DFT results

[DFT (PBEsol)] YSc2Pd4Zn (space group R-3m): density of states N(E) averaged over approximately EF ± 0.2 eV = 0.673 states/eV per atom, modulus of rigidity (Hill average) = 22.84 GPa, E_Hill = 63.77 GPa, single-crystal elastic constant C11 = 164.2 GPa, single-crystal elastic constant C12 = 95.29 GPa, single-crystal elastic constant C13 = 83.50 GPa
[DFT (PBEsol)] Cu2GeSe2Te (space group Imm2, No. 44): density of states N(E) averaged over approximately EF ± 0.2 eV = 0.087 states/eV per atom